The (100) surface of monoclinic wolframite-type CuWO4 (P2/c) (ending in half a plane of Cu over O, from the bulk band edges) was studied in hybrid DFT (HSE06), where its ionization potential equals 7.82 eV.
Al1 I3 O9(11-20) (P63, #173) (outermost layer half a plane of Al, subsurface O, from the bulk band edges) was studied in DFT (r2SCAN), where its ionization potential equals 8.07 eV.
Within hybrid DFT (HSE06), Br1 N1 Sr2(10-14) (R-3m, #166) (outermost layer Sr, subsurface NBr, from the bulk band edges) is found to have an ionization potential of 3.66 eV.
P2 Se6 Sn2(010) (P21/c, #14) (outermost layer Se, subsurface half a plane of Se and Sn, from the bulk band edges) was studied in hybrid DFT (HSE06), where its ionization potential equals 5.79 eV.